DFT results

HfO2 [Pca21], Y on Hf's site next to interstitial H, charge +1, spin 1/2, about C1 symmetry, nucleus: Hf with 7 O at 2.05 to 2.22 Å, 2.15 Å from the atom with the most spin; r2SCAN on HSE06 geometries (remark: the electron may be partly the host's own); spin-up minus spin-down electron count in the atom's Voronoi cell: -0.016 electrons
ordered Hf0.5Zr0.5O2 [#7], aluminum-tungsten pair (Al_Zr–W_Hf), polar orthorhombic phase, Hf and Zr in alternate (001) planes, charge -3, spin 1, about C1 symmetry, nucleus: Hf with 7 O at 2.07 to 2.22 Å, 3.31 Å from the atom with the most spin; r2SCAN on HSE06 geometries; spin-up minus spin-down electron count in the atom's Voronoi cell: 0.028 electrons